Crystal & Case & Theory & Remark & Minimum B-Mo internuclear distance [Å] & net Bader charge of the B solute atom [e] & Additional expansion perpendicular to the boundary plane vs. the clean boundary [Å] \\
\hline
symmetric Σ17 (530)[001] tilt boundary in bcc Mo with B atoms at the interface & interstitial site, solute coverage 3.46 atoms/nm² & r2SCAN & the solute changed the boundary's structure & 2.27 & -1.03 & 0.13 \\